First-principles data

CuAl7 (space group R-3m), neutral Cu vacancy, 32-atom cell by LDA → density of electronic states g(E) within roughly 0.4 eV on either side of the Fermi level 0.378 states/eV per atom